Simulation summary

crystal, space group, theory, remark, bulk modulus [GPa]
Rb2K2CdP2, No. 166, MACE-MPA-0 (machine-learned potential), -, 14
La2PtPd, No. 166, GGA-PBEsol, -, 75
ScMnS2, No. 123, r²SCAN, -, 94
Rb2Na2Pb4Sb3As, No. 8, PET-MAD-S 1.6 (machine-learned potential), -, 22
MnIr3, P63/mmc, GGA-PBEsol, not the ground state, 319
La6CuAuAl6Si4, No. 189, PET-OMat-S (machine-learned potential), -, 72
RuCo4Ni, No. 38, GGA-PBEsol, -, 252
Mg2Rh6C, No. 225, GGA-PBEsol, -, 216
SrPdF6, No. 166, GGA-PBEsol, -, 59
CoPdNi3, No. 8, PET-OMat-S (machine-learned potential), -, 185
Mn8GaGe3, Amm2, SevenNet-l3i5 (machine-learned potential), doubtful: it relaxed to a cell whose proportions differ from the given one's by over 8%, 158
Ti2FeAl3, P63/mmc, SevenNet-l3i5 (machine-learned potential), -, 137
Ag5Al6, No. 12, PET-OMat-S (machine-learned potential), -, 85
AgSnSiAs3, No. 1, PET-MAD-S 1.6 (machine-learned potential), -, 59
Hf2NbCN2, No. 107, GGA-PBEsol, -, 284
KTlCl2, R3m, SevenNet-l3i5 (machine-learned potential), -, 17